First-principles data

crystal; case; method; remark; result
amorphous In-Zn oxide (In:Zn = 1:1); "Zn atom (bonded to 4 O; 3.02 Å from the defect) at interstitial H (charge -1; as a hydroxyl; nearest metals Zn at 2.5 Å, Zn at 2.6 Å, Zn at 2.7 Å, In at 2.8 Å and Zn at 3.0 Å)"; HSE06 on r²SCAN geometries; "such values missed their lab check; a learned potential made the glass; it may ionize in a larger cell; metals trap two of the electrons, and in HSE06 such forms are almost never as stable as charge +1; includes a lasting rearrangement of the glass"; C_Q(⁶⁷Zn) 33.9 MHz
dissociation of adsorbed CH2CH(CH2)O into adsorbed CH2CHCH2 and O on Mo(321); -; RPBE//rev-vdW-DF2; -; activation energy from the adsorbed reactant 0.17 eV
B1-phase AlN with Zn occupying 25% and W occupying 8.33% of cation sites; cell and ions relaxed to zero stress, single Al32Zn12W4N48 SQS cell; r²SCAN+rVV10; -; "effective coordination number of nitrogen 5.6; mean N bond length 2.054 Å"
non-crystalline Ga-Zn oxide of metal composition Ga:Zn = 1:5; "Ga atom (bonded to 4 O; 3.02 Å from the defect) at interstitial H (charge +1; as a hydroxyl; nearest metals Zn at 2.3 Å, Zn at 2.4 Å, Zn at 2.5 Å, Zn at 2.7 Å and Zn at 3.0 Å)"; r2SCAN; "such values missed their lab check; a learned potential made the glass"; "C_Q (e²qQ/h) of ⁷¹Ga -20.4 MHz; η (EFG) 0.64"
tetragonal PTO; Hf(Pb) defect; DD-RSH-CAM; a further charge may be stable; "q_max (stable charge states) 2 e; minimum stable charge q_min 0.00 e"
one Ca adatom on free-standing graphene with a ring vacancy, i.e. six atoms of one hexagon missing; -; HSE06+rVV10 on r²SCAN+rVV10 geometries; the same calculation in r2SCAN+rVV10 missed its lab check; "adsorption energy at the most stable site, relative to the isolated atom (positive = bound) 6.49 eV; most favorable site energy, adatom on the perfect sheet as reference -5.59 eV"
CHNH on the Al-terminated (110) surface of Al3Ta; -; RPBE//rev-vdW-DF2; the same calculation in rev-vdW-DF2 missed its lab check; E_f [CH4(g)/NH3(g)/H2(g) reference] 1.94 eV
In-Ga-Zn oxide (amorphous, 3:1:1 metal atomic ratio); "O atom (bonded to 2 In, 1 Ga and 1 Zn; 3.96 Å from the defect) at interstitial H (charge -1; as a hydroxyl; nearest metals In at 2.4 Å, In at 2.5 Å, In at 2.9 Å, Ga at 2.9 Å and Ga at 3.3 Å)"; r2SCAN; "such values missed their lab check; a learned potential made the glass; metals trap two of the electrons, and in HSE06 such forms are almost never as stable as charge +1; the sign means little, as η is near 1"; "nuclear quadrupole coupling constant C_Q of ¹⁷O -1.19 MHz; η (EFG) 0.90"
4H-SiC(0001) surface with each topmost Si atom capped by one H atom; "surface Si atom (bonded to 3 C, and to Mo of the adsorbate; level with the adsorbate-free surface's top heavy atom) beside the adsorbed product of the step Si-H* + MoO2Cl2 → Si-MoO2Cl* + HCl, adsorbed at a surface density of 1.02 × 10¹⁴ per cm²"; r²SCAN+rVV10; the product may have lower forms; "length of the shortest silicon–carbon bond 1.89 Å; largest bond length d(Si–C) 1.90 Å; Si–Mo bond length to the adsorbate 2.69 Å"
atomic F on AlN(0001) with a 3:1 mix of NH2 and NH3 on the top-layer Al atoms; adsorbate surface density 1.00 × 10¹⁸ m⁻²; rev-vdW-DF2//r²SCAN+rVV10; "not checked against measurements; the slab has an unscreened polarization field"; "adsorption energy E_ads (negative = exothermic) -2.63 eV; adsorption energy E_ads, with ½ E(F2) as the adsorbate reference -1.45 eV"
uncovered (111) face of rhodium; P atom (bonded to 3 Rh of the surface) of reacted PCl3 (split into P (on Rh) and 3 × Cl (on Rh)), adsorbed at a surface density of 1.01 × 10¹⁴ per cm²; r²SCAN ΔSCF on r²SCAN+rVV10 geometries; "not checked against measurements; other products may be lower"; "XPS chemical shift of P 2p3/2 vs. P bonded to 3 Cl in PCl3(g) (adsorbate-free surface work function added) -6.22 eV; P 2p3/2 BE shift due to initial-state effects, relative to P with bonds to 3 Cl in PCl3 vapor, with the adsorbate-free surface's WF added -2.36 eV; core-hole relaxation component of the phosphorus 2p3/2 binding energy shift relative to P bonded to 3 Cl in an isolated PCl3 molecule, vacuum-aligned by adding the work function of the adsorbate-free slab -3.86 eV"
pristine (001) facet of C54-type TiSi2; "surface Ti atom (bonded to 7 Si, and to F of the adsorbate; level with the adsorbate-free surface's top heavy atom; one of 2 alike) beside reacted octafluorocyclobutane (split into F (on Ti), C4F5 (on Ti) and 2 × F (on Si and Ti)), adsorbed at a surface density of 0.64 × 10¹⁴ per cm²"; r²SCAN+rVV10; "the thin slab distorts; the surface is metastable, as it has a lower form; other products may be lower"; "length of the shortest titanium–silicon bond 2.60 Å; largest bond length d(Ti–Si) 2.86 Å; Ti–F bond length to the adsorbate 2.18 Å"
dissociative (e,2e) reaction of gas-phase SO2(OH) leading to neutral SO(OH) and the O⁺ ion; -; r²SCAN-D4//ωB97X-D3(BJ); not checked against measurements; reaction threshold energy from thermochemistry at 0 K 17.71 eV
m-HfO2(001) on a-SiO2; "O atom (bonded to 1 Si at 1.57 Å and 1 Hf at 1.95 Å with an angle of 165°; 2.6 Å from the defect's centre; 0.7 Å into the amorphous SiO2 from the interface) at an O vacancy (charge -2; 1.8 Å into the monoclinic HfO2 from the interface) in a stack"; HSE06 ΔSCF; "atoms' shifts narrowly missed their lab check; one small model of the interface; includes this model's interface dipole"; shift in the oxygen 1s binding energy from its average in the interior of the monoclinic HfO2 in the structure without the defect -0.73 eV
OH-terminated amorphous InGaZnO4 (6.9 OH/nm²); "reaction O-H* + O-AlMeCl* → (O)2AlCl* + CH4 (later ligand exchange; following O-H* + AlMe2Cl → O-AlMeCl* + CH4; the grafted Al is bonded to one O and one OH of the surface), 1.16 nm² supercell"; transition-state theory on RPBE//r²SCAN+rVV10; "r2SCAN+rVV10 missed its lab check on barriers; one patch of a glass that a learned potential made"; "log10 of the rate coefficient for crossing the barrier, in s⁻¹, at 100 °C 0.0; log10 of the rate coefficient for crossing the barrier, in s⁻¹, at 200 °C 2.9; log10 of the rate coefficient for crossing the barrier, in s⁻¹, at 300 °C 4.8; log10 of the rate coefficient for crossing the barrier, in s⁻¹, at 400 °C 6.1"
otherwise adsorbate-free Si0.5Ge0.5(001) 2×1 surface, epitaxially strained to Si (−2.0%); reaction H* + H* → H2(g) (recombinative desorption) at neighbouring atoms of two dimers in one row (Ge-H and Ge-H), 2.36 nm² supercell; transition-state theory on r²SCAN+rVV10; "this method missed its lab check on barriers; a state with two lone dangling bonds may have a lower, spin-polarized form; one random arrangement of the alloy"; "log10 of the rate coefficient for crossing the barrier, in s⁻¹, at 400 °C 3.3; log10 of the rate coefficient for crossing the barrier, in s⁻¹, at 600 °C 5.6; log10 of the rate coefficient for crossing the barrier, in s⁻¹, at 800 °C 7.0; log10 of the rate coefficient for crossing the barrier, in s⁻¹, at 1000 °C 8.0"
a single Ru adatom on W(211); -; transition-state theory on r²SCAN+rVV10 with PBEsol's prefactor; "this method missed its lab check on barriers; the program warned about an electronic state; the slab's magnetism may be an artefact"; "Γ_hop per path in the easiest direction at 25 °C 2.9 s⁻¹; Γ_hop per path in the easiest direction at 100 °C 740 s⁻¹; Γ_hop per path in the easiest direction at 250 °C 400000 s⁻¹; Γ_hop per path in the easiest direction at 400 °C 1.3e+07 s⁻¹"
the reaction Ti(N(CH3)2)3(NH2)(Cp)* → Ti(HN(CH3)2)(N(CH3)2)2Cp(NH)* on N/Ti-terminated TiN(100); -; rev-vdW-DF2; "this method missed its lab check; further bonds break past the saddle"; activation energy from the adsorbed reactant 1.27 eV
Ga2O3 with an amorphous structure; O atom (bonded to 3 Ga at 1.82 to 2.05 Å), melt-quench model no. 4, without defects; LAK on r²SCAN geometries; "such values missed their lab check; a learned potential made the glass"; nuclear quadrupole coupling constant C_Q of ¹⁷O 6.07 MHz
gaseous TaOBr2⁻; singlet, anion of: dibromooxotantalum; PBE0-D3(BJ)//ωB97X-D3(BJ); -; electronic energy difference (triplet minus singlet) 0.03 eV
gaseous ZrCl3I; name: trichloroiodozirconium; ωB97M-V//ωB97X-D3(BJ); -; "iodine 5p content of the orbital vacated by vertical electron removal 87 %; chlorine 3p content of the orbital vacated by vertical electron removal 7 %; zirconium 4d content of the orbital vacated by vertical electron removal 5 %; hole-orbital RMS radius (vertical ionisation) 1.8 Å"
alpha-quartz silica; Cr(Si) defect, lowest-energy configuration for each charge state; DD-r²SCAN; "the supercell may bias an open shell's anisotropy; not checked against measurements"; "biaxial strain coefficient of the formation energy, (001) plane, tensile strain positive, charge state q = 0 -23 meV/%; dE_f/dε for uniaxial stress ∥ [100] (ε > 0 in tension, q = 0, min. over orientations) -15 meV/%; strain derivative of the defect formation energy for uniaxial stress along [100] (tensile strain positive), charge state 0, maximum over defect orientations 1 meV/%"
bare CoSi2(111), ending in a Si-Co-Si trilayer; "F atom (bonded to Si of the surface; one of 3 alike) of reacted SF4 (split into FS (on Co and Si) and 3 × F (on Si)), coverage 0.91 per nm²"; r²SCAN ΔSCF on r²SCAN+rVV10 geometries; "not checked against measurements; other products may be lower"; "chemical shift ΔEb of the F 1s photoelectron line against its mean position for the different S-bonded F atoms in SF4 vapour, on adding the substrate's work function before adsorption -3.84 eV; initial-state part of the F 1s shift (relative to F bonded to S in gaseous SF4, the mean over its unlike such atoms, after adding the adsorbate-free surface's work function) -1.26 eV; final-state (screening) part of the F 1s shift (relative to F bonded to S in gaseous SF4, the mean over its unlike such atoms, after adding the adsorbate-free surface's work function) -2.58 eV"
the aqueous cleavage of the Si-O bond of Si(CH2SiH3)(OH)2-OSiH3 (a cluster model of a low-k film or a silane's monolayer) by water; 3 further explicit waters, in pure water, associative path; B3LYP-D4/C-PCM; this method missed its lab check; G(top) − G(bottom) at 25 °C for the two points that set the ωB97M-V barrier 107.8 kJ mol⁻¹